Computed values

r2SCAN on r2SCAN+rVV10 geometries predicts that one He atom in a-Sc₂O₃ (at one cell's bottleneck, in a ring of 4 Sc and 4 O atoms, centred 1.51 Å from the nearest atom of the undisturbed glass, closest contact He to Sc 2.15 Å) (remark: not checked against measurements; a learned potential made the glass; bonds of the glass change; a lower path may be missing) has an activation energy of permeability (peak of the lowest-barrier path across the glass, gas-phase reference) of 1.92 eV and a diffusion energy barrier ΔE_diff (top of the easiest pathway through the glass, with the lowest-energy site as zero) of 1.59 eV.

r2SCAN+rVV10 gives one He atom in x = 1.5 composition of a-SiOₓ modeled by Si₄₄O₆₆ (at one cell's bottleneck, in a ring of 7 Si and 6 O atoms, centred 2.16 Å from the nearest atom of the undisturbed glass, closest contact He to O 2.34 Å) (remark: not checked against measurements; the glass is a bond-switching model) an activation energy of permeability (peak of the lowest-barrier path across the glass, gas-phase reference) of 0.31 eV, a diffusion energy barrier ΔE_diff (top of the easiest pathway through the glass, with the lowest-energy site as zero) of 0.35 eV and a ZPE correction to the permeation barrier of 0.05 eV.

r2SCAN on r2SCAN+rVV10 geometries gives one triplet O2 molecule in a-Zr₂Al₂O₇ (at one cell's bottleneck, in a ring of 4 Al, 3 Zr and 7 O atoms, centred 1.49 Å from the nearest atom of the undisturbed glass, closest contact O to Al 2.04 Å) (remark: not checked against measurements; a learned potential made the glass; bonds of the glass change; the search can miss sites where the gas takes an electron or reacts; for the intact gas, which may also react with the glass; the gas is partly an ion, which semilocal DFT favours; a lower path may be missing) an activation energy of permeability (peak of the lowest-barrier path across the glass, gas-phase reference) of 4.69 eV and a diffusion energy barrier ΔE_diff (top of the easiest pathway through the glass, with the lowest-energy site as zero) of 3.76 eV.

PBE0-D3(BJ) on r2SCAN+rVV10 geometries predicts that one N2 molecule in amorphous Hf2Si2O5N2 (at one cell's bottleneck, in a ring of 1 Hf, 5 Si, 4 N and 2 O atoms, centred 2.15 Å from the nearest atom of the undisturbed glass, closest contact N to O 2.32 Å) (remark: not checked against measurements; a learned potential made the glass; for the intact gas, which may also react with the glass) has an activation energy of permeability (peak of the lowest-barrier path across the glass, gas-phase reference) of 2.46 eV and a diffusion energy barrier ΔE_diff (top of the easiest pathway through the glass, with the lowest-energy site as zero) of 2.16 eV.